Simulation summary

Calculations on the (110) surface of Fe-Co-Ni compound Fe3Co3Ni (space group I4mm) (3.5 Å film) with DFT (PBEsol) yield a magnetic moment of 2.1 μB/atom.